Computed values

When TaAl3 in I4/mmm (on the lattice of VAl3) is calculated with LDA, the density of states within about 0.2 eV of the Fermi energy is 0.127 states/eV per atom.
We ran PBE on 1T-NbTe2 in #164 (constrained to the PdTe2 lattice) and found that its density of states within about 0.2 eV of the Fermi energy is 1.377 states/eV per atom and its ⟨vF⟩ is 2.413 10⁵ m/s.